## Ti6AlSiC4 (P-6m2), +2% uniaxial strain along [1-100]
LDA results
density of states within about 0.4 eV of the Fermi energy: 0.325 states/eV per atom

## HfTiZr2O8 (P-42m)
LDA results
V/N: 10.5 Å3/atom

## AlB2-type niobium diboride, +1% strain applied along the [0001] axis
r2SCAN results
V/N: 9.3 Å3/atom

## NaCl-type zirconium monoboride, at the lattice parameters of ZrC
PW91 results
density of states within about 0.2 eV of the Fermi energy: 0.529 states/eV per atom
avg. Fermi velocity vF: 6.817 10⁵ m/s

## Hf2ZrS3Se3 (P3m1)
PET-MAD-S 1.6+D3(BJ) (machine-learned potential) results
V/N: 23.9 Å3/atom

## As4 Mg3 Pd3 (P-43m), uniaxial strain ∥ [111]: +1.6%, transverse dimensions constant
PBEsol results
mean distance to the closest neighbouring atom: 2.557 Å
distance from magnesium to the closest atom in its first coordination shell: 2.786 Å
largest Mg–ligand distance in the first coordination shell: 2.999 Å

## In2 P1 Sb1 (P3m1), +1% strain applied along the [0001] axis
B3LYP results
remark: doubtful: the k-mesh, or the interpolation on it, may be too coarse
calculated energy band gap: 0.53 eV

## Ga3 Rb1 (I-4m2), (100) in-plane biaxial strain of +1.2%
PBE results
V/N: 26.6 Å3/atom